Calculated properties

PET-OMat-S (machine-learned potential) gives Co₂Pt₂Ni₃ (#166) a volume of 12.5 Å³/atom.